| compound | space group | system | method | remark | result |
|---|---|---|---|---|---|
| amorphous In-Ga-Zn-O (In:Ga:Zn = 5:1:6) | - | Zn atom (bonded to 4 O; 2.04 Å from the defect) at an O vacancy holding two H (charge +2; as one H on metal and a hydroxyl; the missing O was bonded to 4 Zn; nearest metals Zn at 1.9 Å, Zn at 1.9 Å, Zn at 2.0 Å, Zn at 2.0 Å and Ga at 3.6 Å) | r²SCAN | not checked against measurements; a learned potential made the glass; without the cell's charged background, about 0.2 eV higher per unit of positive charge; with the core hole its sign may differ | initial-state Zn 1s binding energy relative to the average for zinc in the defect-free film 0.56 eV; Zn 1s binding energy shift without final-state effects, relative to the same atom in the absence of the defect 0.86 eV |
| C | Fd-3m | Fe on C's site, charge +1, spin 1/2, about D2d symmetry, nucleus: Fe with 4 C at 1.75 Å, part of the defect and with the most spin | HSE | transition-metal guests' couplings missed their lab check; the orbital term is left out, and may be large | A_iso(⁵⁷Fe) -0.10 MHz; axial component T of the ⁵⁷Fe hyperfine tensor (A∥ = a_iso + 2T) 21.3 MHz |
| polar orthorhombic (Pca21) HfO2 with La on 6.25% of the cation sites and P on 6.25% of the cation sites | - | stress-free, one quasi-random Hf28La2P2O64 cell | r²SCAN+rVV10 | the polar phase is strongly distorted | direction-averaged clamped-strain static permittivity 29.3; static dielectric tensor component ε11 at fixed strain, with 1 along the long axis a 22.0; static dielectric tensor component ε22 at constant strain 28.7; clamped static relative permittivity along the polar axis c 37.2 |
| β-Si3N4 | P63/m | C on Si's site next to Hf on Si's site, charge +1, spin 1/2, about C1 symmetry, nucleus: Si with 4 N at 1.73 to 1.74 Å, 1.73 Å from the atom with the most spin | r²SCAN on HSE06 geometries | the isotropic part lacks core polarization | isotropic part of the ²⁹Si hyperfine tensor 29.7 MHz; A_dip(²⁹Si) (A∥ = A_iso + 2A_dip) 0.66 MHz |
| aqueous-phase scission of the tungsten–oxygen bond in WO2(OH)-OWO2OH (a molecular model for WO3) by HF | - | with 4 extra explicit water molecules and 1 M etchant, route where the new group first attaches to the metal | r²SCAN-D4/SMD//B3LYP-D4 | this method missed its lab check; the change with temperature is unreliable; the metal has fewer neighbors than in many solids, so may react far more easily than its film; the metal may hold too few waters; ωB97M-V's barriers on metals are below measured ones; forms with a further bridge, which can be much lower, were left out | log10 of the per-bond transition state theory rate in s⁻¹ at 80 °C in 1 M etchant 4.9 |
| α-AlF3(01-12), six-coordinated site | - | reaction Al(CO)* + CO(g) → Al(CO)2* at a top Al atom (originally bonded to 6 F), 1.92 nm² slab cell | ωB97M-V//r²SCAN+rVV10 | not checked against measurements; a state may be metastable | ligand-uptake reaction energy 2.00 eV |
| amorphous In-Zn oxide (In:Zn = 5:1) | - | In atom (bonded to 5 O; 3.49 Å from the defect) at two interstitial H from a split H2 (charge 0; as one H on metal and a hydroxyl; the metals nearest to either H are In at 1.8 Å, Zn at 2.3 Å, In at 2.6 Å, In at 2.8 Å and In at 3.2 Å) | HSE06 on r²SCAN geometries | such values missed their lab check, which had only other elements; a learned potential made the glass | ¹¹⁵In nuclear quadrupole coupling constant (C_Q) 196 MHz |
| single chromium adatom at an A-type step, with its square microfacet, on Cu(111) | - | - | transition-state theory on RPBE with r²SCAN+rVV10's prefactor | the same calculation in r2SCAN+rVV10 missed its lab check on barriers; the prefactor is assumed, and may be tenfold off | Γex per path for step descent at 25 °C 180000 s⁻¹; Γex per path for step descent at 100 °C 4.2e+06 s⁻¹; Γex per path for step descent at 250 °C 1.6e+08 s⁻¹; Γex per path for step descent at 400 °C 1.2e+09 s⁻¹ |
| Si (Fd-3m) doped with 1.56 at.% substitutional O (7.7×10²⁰ cm⁻³) | - | non-SOC calculation, ordered array of charge-neutral dopants, local symmetry C2v, undoped lattice constants from r2SCAN | TASK on r²SCAN geometries | not checked against measurements | theoretical VBM-referenced mean energy of the in-gap impurity band (IB) 0.76 eV; theoretical lower edge of the in-gap impurity band relative to the VBM 0.56 eV; theoretical top of the impurity band in the band gap, measured from the valence band maximum 0.98 eV; electron occupancy of the impurity band in the bandgap 0.0 %; weight of the in-gap impurity states on the O site 2 %; weight of the in-gap impurity band on the neighbors of O 49 % |
| 2H-moly disulfide | P6_3/mmc, No. 194 | (N_S + Vac_S) complex, 2H polytype, at the measured lattice, charge -1, C3v symmetry, local vibrational mode: the highest of 2, 2-fold degenerate | r²SCAN | - | harmonic frequency ω 657 cm-1; ω_harm (reduced displacement set for functional comparison) 661 cm-1; localised-mode wavenumber in the harmonic approximation for ¹⁵N rather than ¹⁴N on the defect's N site 637 cm-1 |
| H/Si0.5Ge0.5(100)-(2×1) at a coverage of 1 H per dimer atom | - | recoil ejection of SiH from the surface, kick 50° from the outward normal at a random open azimuth to the group SiH as a whole, which has 3 Si-Ge bonds to the surface and whose Si lies 1.47 Å below the highest atom, 1.22 nm² cell at 0 K, one trajectory after a recoil of 8.626 eV, the departing fragment being the kicked atoms with any ligands that hung on them, less any that have broken away | r²SCAN molecular dynamics | - | kinetic energy associated with the fragment's normal velocity at 10.83 fs 2.98 eV; kinetic energy associated with the fragment's normal velocity at 23.6 fs 1.80 eV; kinetic energy associated with the fragment's normal velocity at 40.92 fs 0.91 eV; kinetic energy associated with the fragment's normal velocity at 62.96 fs 0.66 eV; kinetic energy associated with the fragment's normal velocity at 86.08 fs 0.73 eV; kinetic energy associated with the fragment's normal velocity at 110.96 fs 0.54 eV |
| fluorinated monoclinic ZrO2(-111), with 18.0 F per nm² | - | reaction Zr* + 4 F* + iPrOH(g) → Zr vacancy + ZrF3(OiPr)(g) + HF(g) at a top Zr atom (originally bonded to 6 F; already out on the surface, 6.4 Å from its lattice site), in a rebuilt form of the surface, 1.33 nm² cell | RPBE//r²SCAN+rVV10 | r2SCAN+rVV10 missed its lab check on which materials etch; the surface has many rebuilt forms, and lower ones may exist; the surface is metastable, as it has a lower form | total reaction energy per atom removed 1.31 eV |
| interfacial Ru in the Rh(111)/bcc-Ta(110) coincidence-lattice supercell | - | solute substituted into the most open Rh site, one per 0.75 nm², 6:5 surface cells matched, rotation angle 19.5°, Ta strains -0.4% and -2.4% | r²SCAN | not checked against measurements; an idealized interface, with no sites tried inside the Ta | E_seg relative to a substitutional site in bulk Rh (negative if bound) 0.23 eV |
| Ge(111) capped by a monolayer of Br, one on each topmost Ge | - | etch step (*Ge)3GeBr + H2O(g) + H2O(g) → (*Ge)3Ge(OH) + HBr(g) + H2O(g) (H2O replacing Br, with a second H2O as the proton's relay), 1.25 nm² slab cell | r²SCAN+rVV10 | - | ZPE correction to Ea (from the adsorbed state) 0.01 eV; ZPE correction to the transition-state energy (vs. separated reactants) 0.13 eV; zero-point-energy correction to the reactant co-adsorption energy before reaction 0.13 eV; ZPE correction to the reaction energy (separated reactants → separated products) -0.08 eV |
| HCl/Si(111)-(2×2) (adatoms plus rest atoms) at 3.9 HCl nm⁻², from the clean surface | - | 1.53 nm² slab cell | r²SCAN+rVV10 | a rebuilt layer, which a real surface needn't reach | number of broken back bonds per cell 10 |
| one sulfur atom on free-standing monolayer hexagonal BN with a four-atom pore made by removing one B and its three neighbours | - | as landed | r²SCAN+rVV10 | - | largest harmonic wavenumber from the guest-only partial Hessian (sheet frozen) 456 cm-1; ω_harm of the guest (2nd highest mode, fixed sheet) 440 cm-1; harmonic wavenumber ν̃ of the 3rd highest guest mode (rigid sheet) 174 cm-1 |